We ran RPBE on the (0001) surface of LiMgNiZn3 (space group P3m1) and found that its ΔE_H (RPBE) is -0.24 eV.

We ran r2SCAN+rVV10 on orthorhombic Ba2BiRhO5 (space group Cmcm) and found that its cell volume per atom is 15.6 Å³/atom.

When the (0001) surface of Ga3O4F (space group P-3) is calculated with HSE06, as a correction to r2SCAN+rVV10, the ionization energy I from DFT-HSE06 is 10.13 eV and the depth of the HSE06 conduction band minimum below the vacuum level is 5.30 eV.

When the (001) surface of monoclinic InNHCl (space group Pm) is calculated with HSE06, as a correction to r2SCAN+rVV10, the ionization energy I from DFT-HSE06 is 8.18 eV and the electron affinity χ of the lowest-energy surface calculated with HSE06 is 6.88 eV.

When the (011) surface of monoclinic Si3O6S (space group P21) is calculated with r²SCAN (remark: may be polar), the surface energy per unit area is 0.99 J m⁻².

When the (310) surface of orthorhombic GeRuO4 (space group Cmmm) is calculated with r²SCAN (remark: may be polar), the surface energy per unit area is 1.49 J m⁻².

When the (100) surface of MnFeGa2 (space group P4/mmm) is calculated with r²SCAN, the surface energy per unit area is 1.48 J m⁻².

We ran r²SCAN on orthorhombic EuCo5 (space group Cmcm) and found that its largest site-resolved magnetic moment is 6.80 μB, its magnetisation μ0M is 0.22 T, its absolute value of the spin polarization at EF is 50 % and its energy by which FM order is favored over the best competing order is -52 meV per magnetic atom.

When MgAlBO4 (space group Pnma) is calculated with r2SCAN+rVV10, the net spin moment is 0.00 Bohr magnetons per atom.

We ran HSE on hexagonal AlNbN2 (space group P63/mmc) and found that its computed band gap Eg is 1.47 eV.

We ran r²SCAN on rhombohedral Be6HgH12 (space group R-3) and found that its cell volume per atom is 9.9 Å³/atom.

When tetragonal MgCdGeTe4 (space group I-4) is calculated with HSE, the computed minimum direct band gap is 1.55 eV and the computed fundamental gap including spin–orbit effects is 1.25 eV.